Simulation summary

MnAsSe2S2 (#2) | HSE | max. atomic spin moment ms: 3.434 μB
Fe-Co-Ni compound FeCo3Ni12 (#38) | HISS (remark: doubtful: it includes the strain energy of another functional's geometry) | mixing energy relative to CoNi3 and FeNi3 in the I4/mmm structure: 1.430 meV/atom
Zr3TiN4 (I4/mmm), (100) surface, 11.2 Å film | HSE | DOS within ~0.2 eV of EF: 0.320 states/eV per atom
Fe4Te3SeS4 (#8) | HSE | theoretical energy gap: 0.00 eV
ordered GeSe0.25Te0.75 (#8), Se(Te)^{0} center (site 1 of 2), calculated in a cell of 24 atoms | AM05 | theoretical maximum bandgap in the neighbourhood of the Fermi energy: 0.341 eV | theoretical occupied-unoccupied gap: 0.341 eV
RaSr2S3 (P-3m1), (11-20) surface, 8.7 Å film | r²SCAN | specific surface energy: 0.76 J/m^2
potassium silver vanadium selenide (K2AgVSe4) (#70), (100) slab, 4.4 Å thick film | HSE | ionisation energy: 4.98 eV
rubidium potassium arsenide (Rb2KAs) (#194), (0001) slab, 10.7 Å thick film | HSE | ionisation energy: 2.12 eV
ZnSiO3 (#38) | GGA-PBEsol | theoretical energy gap: 2.84 eV
Nb-Ru-Cu compound NbRu2Cu (#123), Ru(Cu)^{0} center, 32 atoms per supercell, pure elements as reference | PET-OMat-S (machine-learned potential) | E_f: -0.20 eV
Li2YO6I (R-3), (11-20) surface, 10.3 Å film | SevenNet-l3i5 (machine-learned potential) | specific surface energy: 1.15 J/m^2
ordered Mg0.5Cd0.5I2 (#10), atomically thin sheet, 1 monolayer | r²SCAN (remark: doubtful: it includes the strain energy of another functional's geometry) | E_f: -1.11 eV per atom